Q: What does SevenNet-l3i5 (machine-learned potential) give for Mn2IrCo2PdAl2 [P4mm]?
A: The configurational energy (P-4m2 ordering taken as zero) is 49.29 meV atom⁻¹.

Q: What does DFT (r2SCAN) give for Hg4SSe2Te [Pmm2, orthorhombic]?
A: The configurational energy (P-4m2 ordering taken as zero) is 1.749 meV atom⁻¹.

Q: What does PET-OMat-S (machine-learned potential) give for copper indium diselenide [Ima2, orthorhombic] (atomic ordering with C2 symmetry)?
A: The configurational energy (P-4m2 ordering taken as zero) is 24.16 meV atom⁻¹.

Q: What does PET-OMat-S (machine-learned potential) give for ordered NiS0.5Se0.5 [P42/mcm, tetragonal]?
A: The configurational energy (P-4m2 ordering taken as zero) is -4.869 meV atom⁻¹.

Task: estimate the DFT (r2SCAN) result for In4PAsSb2 [Pmm2].
Answer: configurational energy (P-4m2 ordering taken as zero) -5.762 meV atom⁻¹

Task: estimate the hybrid DFT (HSE06) result for Mg2CdZnTe4 [Pmm2, orthorhombic].
Answer: configurational energy (P-4m2 ordering taken as zero) -2.426 meV atom⁻¹

Task: estimate the PET-MAD-S 1.6 (machine-learned potential) result for Hf2IrPtCu2Al2 [P4mm].
Answer: configurational energy (P-4m2 ordering taken as zero) 92.82 meV atom⁻¹

Q: What does DFT (r2SCAN) give for Cd4S2SeTe [Pmm2, orthorhombic]?
A: The configurational energy (P-4m2 ordering taken as zero) is -3.212 meV atom⁻¹.

Task: estimate the PET-OMat-S (machine-learned potential) result for Ti2RhNiAg2Al2 [P4mm, tetragonal].
Answer: configurational energy (P-4m2 ordering taken as zero) 62.17 meV atom⁻¹

Q: What does CAM-B3LYP give for Ga4NPAs2 [Pmm2, orthorhombic] (remark: doubtful: it includes the strain energy of another functional's geometry)?
A: The configurational energy (P-4m2 ordering taken as zero) is -5.369 meV atom⁻¹.

Q: What does PET-OMat-S (machine-learned potential) give for HgCdSeTe [P-4m2, tetragonal] (Pmm2-type order, 33% pairs of dissimilar atoms)?
A: The configurational energy (P-4m2 ordering taken as zero) is 1.080 meV atom⁻¹.

Task: estimate the DFT (LDA) result for VNi2Si3 [Ibam, orthorhombic] (remark: doubtful: it includes the strain energy of another functional's geometry).
Answer: configurational energy (P-4m2 ordering taken as zero) 80.65 meV atom⁻¹

Task: estimate the DFT (PBEsol) result for ordered Cs1.5Rb0.5Se [Ibam, orthorhombic].
Answer: configurational energy (P-4m2 ordering taken as zero) -2.759 meV atom⁻¹

Q: What does hybrid DFT (HSE06) give for NbMoCu2Al4 [C2, monoclinic] (remark: doubtful: it includes the strain energy of another functional's geometry)?
A: The configurational energy (P-4m2 ordering taken as zero) is -5.246 meV atom⁻¹.

Task: estimate the PET-OMat-S (machine-learned potential) result for BAlPSb [Pmm2, orthorhombic].
Answer: configurational energy (P-4m2 ordering taken as zero) 22.85 meV atom⁻¹

Task: estimate the hybrid DFT (HSE06) result for Mg4SSe2Te [C2, monoclinic].
Answer: configurational energy (P-4m2 ordering taken as zero) -1.113 meV atom⁻¹